Simulation summary

Within DFT-r2SCAN, CaCu₅In (R3̄m) is found to have a V/N of 15.5 Å3/atom.

Within DFT-r2SCAN, Ca₃Nb₂O₈ (R3̄m) is found to have a magnetic moment of 0.00 μB/atom.

Co₅Al₃ (Cmmm) was studied in DFT-PBEsol, where its maximum local magnetic moment equals 1.63 μ_B, its magnetisation μ_0M equals 0.51 T, its modulus of the electron spin polarization P(E_F) equals 47 % and its energy gain of the FM state over the most stable alternative spin configuration equals 12 meV per magnetic atom.

Within DFT-r2SCAN, a neutral Mn vacancy in MnFe₃Al₂ (Cmmm) (Mn-rich) is found to have a formation energy E_f of 1.69 eV.

Within DFT-r2SCAN, Li₂HgSiO₄ (Pmn2₁) is found to have a bulk modulus B_0 of 89 GPa.

Within r2SCAN+rVV10, La4ON2 (R-3m) is found to have a theoretical density of 6.72 g/cm3, a signed distance to the hull of all other phases (positive above) of 32 meV per atom, a cohesive energy of the solid of 6.03 eV/atom and a density of states at the Fermi level of 0.37 per eV per atom.

ilmenite CdSnO₃ was studied in DFT-r2SCAN, where its surface oxygen vacancy formation energy equals 3.51 eV.

Within r2SCAN+rVV10, NaH₈BC₄O₄ (C2/c) is found to have a depth of the hole polaron level of 1.40 eV and an energy gain upon hole self-trapping of 0.30 eV.

the D019 WCo₃ (0001) surface (P6₃/mmc) was studied in RPBE, where its COOH adsorption energy (RPBE) equals -1.18 eV, its HCOO adsorption energy (RPBE) equals -1.48 eV and its difference in adsorption energies ΔΔE_ads(COOH − HCOO) at the RPBE level equals 0.299 eV.

Within r2SCAN+rVV10, Sm₂(CN₂)₃ (C2/m) (remark: 4f moments left out) is found to have a magnetic moment of 0.00 μB/atom.

The (0001) surface of L11 PtCu (R-3m) was studied in RPBE (remark: on the Cu side of (0001), next to Cu), where its activation barrier E_a for O₂(ads) dissociation calculated with the RPBE functional equals 0.17 eV, its RPBE energy of the O₂ dissociation transition state relative to the gas-phase molecule and clean surface equals -0.445 eV and its RPBE dissociative adsorption energy of O₂ (adjacent fragments) equals -2.09 eV.

the Ba₂Pd₉Sb₃ (111̄) surface (C2/c) was studied in DFT-PBEsol, where its vacuum work function equals 3.31 eV.

Within DFT-r2SCAN, a neutral O vacancy in 6H-Ba₃NiRu₂O₉ is found to have a M_tot(with vacancy) − M_tot(pristine) of 0.00 μ_B.

An interstitial Cl atom in dolomite-type SrSn(BO₃)₂ (R3̄) was studied in r2SCAN, against HSE06's band edges, where its position of the defect's donor level below E_CBM equals 3.51 eV, its deepest defect level measured from the nearest band edge equals 2.26 eV and its acceptor transition level relative to the valence band maximum equals 2.26 eV.

Within DFT-r2SCAN, Ge₂OsSi₂₁O₄₈ (C2) is found to have a theoretical density of 3.04 g/cm3 and a cohesive energy of the solid of 6.25 eV/atom.

Within the study of a defect in HSE06 (with r2SCAN's lattice and size correction), a Sc dopant on a Ca site in CaTi₃O₇ (Pnma) is found to have a donor level below the CBM (HSE06) of 0.77 eV and a distance of the deepest charge transition level from the closer band edge, calculated with HSE06 of 0.77 eV.